With DFT (PBE), we obtain for a neutral W_Zr center in cubic Laves phase ZrW2 (periodic cell with 24 atoms) a density of states within about 0.4 eV of the Fermi energy of 0.497 states/eV per atom.
Calculations on orthorhombic NiGe (Pnma, orthorhombic) with DFT-LDA yield a density of states within about 0.4 eV of the Fermi energy of 0.319 states/eV per atom.
With PBE+D3(BJ), we obtain for a Bi_Se center in monoclinic ordered ReS1.5Se0.5 (Pm, monoclinic) (substituted fraction x = 1/4) a density of states within about 0.4 eV of the Fermi energy of 0.313 states/eV per atom.
Calculations on monoclinic TiCrFe2S4 (P2/m, monoclinic) with DFT-LDA yield a density of states within about 0.4 eV of the Fermi energy of 0.939 states/eV per atom and a largest single-site spin moment (m_max) of 2.688 μB.
Calculations on tetragonal WSi2 (I4/mmm) (under -1.2% of biaxial strain in the (001) plane) with rev-vdW-DF2 yield a density of states within about 0.4 eV of the Fermi energy of 0.142 states/eV per atom.
Calculations on a neutral Si_Co center in fluorite-type CoSi2 (periodic cell with 24 atoms) with revPBE yield a density of states within about 0.4 eV of the Fermi energy of 0.238 states/eV per atom.
Calculations on hexagonal TiO (P63/mmc, hexagonal) with DFT (PBEsol) yield a density of states within about 0.4 eV of the Fermi energy of 0.434 states/eV per atom.
With DFT (PBEsol), we obtain for TiHfCN (P4mm) a density of states within about 0.4 eV of the Fermi energy of 0.266 states/eV per atom, a Voigt–Reuss–Hill shear modulus of 199.5 GPa, a Hill-averaged Young's modulus of 479.8 GPa, a single-crystal elastic constant C11 of 534.5 GPa, a single-crystal elastic constant C12 of 173.2 GPa and a single-crystal elastic constant C13 of 111.5 GPa.